DFT results

compound & symmetry & functional & worst-axis resistivity scaling figure of merit ρ$_{0}$ × λ [×10⁻¹⁶ Ω m²] & transport spin polarization P$_{t}$ [%] \\
\hline
Ba8In2Bi & C2/m & DFT-r2SCAN & 113 & 82 \\